Simulation summary

Tl2InWO3F3 [R3, #146]; LDA (remark: doubtful: the cell and its end members may not have kept one structure); energy of mixing from Tl3WO3F3 and In3WO3F3 in the R3 structure 3.075 meV/atom